Calculated properties

With r2SCAN+rVV10 with HSE06 band edges, we obtain for MoSi₂ (001) [I4/mmm] on Mg₃P₂ (100) [Ia3̄], coincidence cell 2 (remark: this method failed a lab check: a barrier's change between two metals on one substrate) an n-type Schottky barrier height of 0.816 eV and a p-type Schottky barrier height of 1.41 eV.
Calculations on the BiAlO₃ (112̄0) [R3c]/CuInS₂ (110) [I4̄2d] interface with r2SCAN+rVV10 with HSE06 band edges yield a VBO (film − the substrate) of -2.18 eV and a CBO (film − the substrate) of 0.315 eV.
Calculations on Re/GaAs (110) with DFT-r2SCAN yield a specific interfacial energy of 1.73 J/m2.
With r2SCAN+rVV10 with HSE06 band edges, we obtain for the ZrO₂ (001) [P4₂/nmc]/LuN (100) [Fm3̄m] interface a VBO (film − the substrate) of -3.58 eV and a CBO (film − the substrate) of 1.05 eV.
Calculations on P-4m2 CdZnTe2(100) [zincblende (110)] on Pm-3m SrTiO3(110) with r2SCAN+rVV10 yield a work of separation of 0.421 J/m2, a minimum atom–atom distance between film and substrate of 1.92 Å and a dipole potential step across the interface of 0.632 eV.
With DFT-r2SCAN, we obtain for Hf₃Si₂ in No. 127 a shear modulus G of 105 GPa and a modulus of elasticity of 255 GPa.
Calculations on LaOI on MgAl2S4 with HSE06 with r2SCAN's spin-orbit shift yield a calculated bandgap of the bottom layer of 3.02 eV and a calculated bandgap of the top layer of 4.50 eV.
With r2SCAN+rVV10 with HSE06 band edges, we obtain for the BaCl₂ (001) [Pnma]/MoTe₂ (0001) [P6₃/mmc] interface a VBO (film − the substrate) of -2.01 eV and a CBO (film − the substrate) of 3.03 eV.